compound, case, theory, "½(σxx + σyy) at peak σzz, z along the loading normal, tension positive [GPa]", shear stress on the boundary plane at the peak normal stress [GPa]
the Σ3 (112)[1-10] symmetric tilt grain boundary in CsCl-type NiAl, "pulled along its normal at 0 K with the lateral lattice held, 44-site bicrystal 4.0 Å across at its narrowest with boundaries 13 Å apart, 450 eV cutoff", DFT (r2SCAN), 12.0, 0.0